| crystal | symmetry | case | functional | remark | result | lab value |
|---|---|---|---|---|---|---|
| Ti7VMo4Co4 | Fd-3m, #227 | dopants far apart | HSE12s | - | density of states within about 0.4 eV of the Fermi energy 0.421 states/eV per atom | - |
| Ir3Zn2 | R-3m, #166 | (10-11) surface, 4.7-Å-thick slab | optB88-vdW | - | density of states within about 0.2 eV of the Fermi energy 1.324 states/eV per atom | - |
| In2Ga2Al3P7 | P1, #1 | In_Ga^{0} (site 2 of 2), 28 atoms per supercell, pure elements as reference | PBEsol+D3 | doubtful: it includes the strain energy of another functional's geometry | ΔEf 0.27 eV | - |
| TaSn2S4Se2 | C2/m, #12 | - | r²SCAN+D3(BJ)-ATM | - | calculated energy gap 0.00 eV | - |
| AuInSn | P6_3mc, #186 | V_Au^{0}, 24 atoms per supercell, pure elements as reference | hybrid DFT (HSE06) | doubtful: it includes the strain energy of another functional's geometry | ΔEf 0.60 eV | - |
| fergusonite LuTaO4 | C2/c, #15 | - | DD-r²SCANH+SOC | - | calculated maximum gap around the Fermi energy 6.646 eV; calculated electronic gap between occupied and empty levels 6.646 eV | - |
| NiSiO3 | C2/c, #15 | - | optB88-vdW | - | net spin moment 0.40 μB per atom | - |
| ordered Mg0.5Cd0.25Zn0.25O | Pm, #6 | Ag_Cd (site 1 of 2), substitution level 1/4 | hybrid DFT (HSE06) | - | energy of substitution 3.22 eV | - |
| KNaWO2F4 | P4/nmm, #129 | N_O (site 1 of 2), doped with 12.5% nitrogen | r²SCAN+D3(BJ) | - | net spin magnetic moment per cell 1 μ_B; highest spin moment of any atom 0.516 μ_B | - |
| Pt4NiAu | P4/mmm, #123 | (110) surface, 7.8-Å-thick slab | PBEsol+DMFT | - | largest long-lived d-shell local moment in the paramagnetic state 0.542 μ_B; largest instantaneous d-shell moment m_inst 1.083 μ_B; quasiparticle mass renormalization 1.393 | - |
| Zr3CAs | Cmcm | Al substituting for As, 1 in 6 | DFT (r2SCAN) | - | energy of substitution 2.46 eV | - |
| BaAu8Zn4 | C2/m, #12 | Pt_Au (14-fold site), substitution level 1/16 | DFT (r2SCAN) | - | energy of substitution -0.25 eV | - |
| Sc5Si6 | P2/m | Mg substituting for Sc (site 2 of 3), 1 in 20 | HISS | - | density of states within about 0.4 eV of the Fermi energy 0.309 states/eV per atom | - |
| CaRuFeP2 | I-4m2, #119 | Se_P, substitution level 1/10 | DFT-PBEsol | - | energy of substitution 1.23 eV | - |
| MgMo2O5 | Cmcm, #63 | S_O (next to 1 Mg and 3 Mo), substitution level 1/30 | r²SCAN+D3(BJ)-ATM | doubtful: the cells may differ in a second way, such as a distortion that only some of them made, so their differences needn't come from the stated change | density of states within about 0.4 eV of the Fermi energy 0.327 states/eV per atom | - |
| Zr4AuGa | P4/mcc, #124 | V_Zr^{0}, 24 atoms per supercell, pure elements as reference | PET-OMat-S (machine-learned potential) | - | ΔEf 2.50 eV | - |
| Sc2HfPd3Ge3 | Amm2, #38 | Sc_Pd^{0} (4-fold site), 36 atoms per supercell, pure elements as reference | BLYP | doubtful: it includes the strain energy of another functional's geometry | ΔEf 0.83 eV | - |
| L12 VPt3 | - | - | DFT (LDA) | - | density of states within about 0.4 eV of the Fermi energy 1.046 states/eV per atom; spin polarisation near the Fermi level 67.72 %; highest spin moment of any atom 1.472 μ_B | VPt3 (phase not stated): ordered moment 1 μB (for V, 1.7 K, atomically ordered) |
| Pd13Sn2 | P-1, #2 | (100) surface, 9.0-Å-thick slab | DFT (r2SCAN) | - | work function 4.74 eV | - |
| Sr2CaSbBr3 | P4/mmm, #123 | V_Ca^{0}, 28 atoms per supercell, pure elements as reference | DFT-PBEsol | - | ΔEf 4.11 eV | - |
| MgLa2Pd3As4 | C222, #21 | Ag_Pd (4-fold site), substitution level 1/9 | hybrid DFT (HSE06) | - | density of states within about 0.4 eV of the Fermi energy 0.196 states/eV per atom | - |
| TiTa2Ru4Al | P4/mmm, #123 | (110) surface, 10.9-Å-thick slab | hybrid DFT (HSE06) | - | density of states within about 0.2 eV of the Fermi energy 0.335 states/eV per atom | - |
| BaHfAsPO8 | Cm, #8 | - | LAK | doubtful: it includes the strain energy of another functional's geometry | mixing energy relative to BaHfP2O8 and BaHfAs2O8 in the C2/m structure 4.739 meV/atom | - |
| NbCoAl | I4mm, #107 | Hf_Nb, substitution level 1/9 | DFT (r2SCAN) | - | energy of substitution -0.15 eV | - |
| Zn7Al | P-6m2, #187 | Hg_Zn (site 3 of 3), substitution level 1/21 | DFT-PBEsol | doubtful: it relaxed to a cell whose proportions differ from the given one's by over 8% | energy of substitution 0.23 eV | - |
| ordered Sn0.5Ge0.25Si0.25O2 | P2/m, #10 | - | DFT-PBEsol | - | isotropic aggregate VS 4.302 km/s; Debye temperature ΘD from the average sound velocity 654.9 K | - |
| rhombohedral BaBiO3 | - | Mg_Bi (site 1 of 2), substitution level 1/6 | DFT (r2SCAN) | - | energy of substitution -2.92 eV | - |
| La2Rh3ZnGe4 | P-4m2 | neutral Ge vacancy (site 3 of 3), 30-atom cell | DFT (r2SCAN) | - | average outward displacement of the defect's nearest neighbors -0.377 Å; largest atomic shift in the host crystal 2.346 Å | - |
| Ta2W3Si10 | C2/m | (001) surface, 10.2 Å film | DFT-PBEsol | - | work function 4.19 eV | - |
| FrLi2AgS2 | C2/m, #12 | - | PBE0 | - | absorption edge at α = 10 μm⁻¹ 4.655 eV; R at 589 nm 8.644 %; 589 nm refractive index 1.833; extinction coefficient at 589 nm 0.000; 193 nm refractive index 1.966; extinction coefficient at 193 nm 1.158 | - |
| Sc4AsS3 | I4/mmm, #139 | - | PET-OMAD-S (machine-learned potential) | without LO-TO splitting | ω_max(Γ) 324 cm⁻¹ | - |
| AsP | - | freestanding sheet | r²SCAN+D3(BJ) | - | electron affinity 3.95 eV | - |